First-principles data

| Compound | Symmetry | Functional | Formation energy [eV/atom] |
|---|---|---|---|
| ScV₆Ge₆ | #191 | DFT-r2SCAN | -0.47 |